DFT results

With WC, we obtain for Ge3 Ni2 Si1 Y4 (Cm, monoclinic) (remark: doubtful: it includes the strain energy of another functional's geometry) an E_mix (ref. Y2NiSi2 and Y2NiGe2, both C2/m) of 8.811 meV atom⁻¹.